am-InGaZnO$_4$, Ga atom (neighbours O at 1.82, 1.82, 1.86 and 1.87 Å; nearest metal Zn at 3.05 Å; 2.47 Å from the defect) at interstitial H (charge +1; as a hydroxyl; nearest metals Ga at 2.5 Å, Zn at 2.5 Å, Zn at 2.5 Å, Zn at 2.6 Å and Ga at 3.0 Å) | r2SCAN meta-GGA (remark: not checked against measurements; a learned potential made the glass; without the cell's charged background, about 0.2 eV higher per unit of positive charge; with the core hole its sign may differ) | initial-state Ga 1s binding-energy shift (relative to its element's mean in the defect-free film): 0.30 eV | initial-state Ga 1s binding-energy shift (relative to the same atom without the defect): 0.59 eV